At the PBEsol level, ScZr2In (I4/mmm) shows a shear modulus of 44 GPa and a Young's modulus of 114 GPa.